the reaction cyclo[CCHCHCHCH]* → CHCHCHCCH* on Cu(111)
functional: harmonic transition-state theory on RPBE//rev-vdW-DF2
lg(k_fwd/s⁻¹) at 200 °C: -6.6
lg(k_fwd/s⁻¹) at 300 °C: -3.2
lg(k_fwd/s⁻¹) at 400 °C: -0.7
log10(k_−1/s⁻¹), reverse step, T = 300 °C: 2.5